{"formula": "amorphous InGaZnO4 generated with a cooling rate of 3 K/ps", "case": "O atom (bonded to 1 In, 2 Ga and 1 Zn; 3.17 Å from the defect) at interstitial H (charge -1; as H on metal; nearest metals Zn at 1.7 Å, Ga at 1.8 Å, Ga at 3.0 Å, Zn at 3.3 Å and Ga at 3.3 Å)", "xc": "HSE06 on r2SCAN geometries", "remark": "such values missed their lab check; a learned potential made the glass; usually not the lowest form at this charge; includes a lasting rearrangement of the glass", "quadrupole coupling C_Q of ¹⁷O [MHz]": -2.93}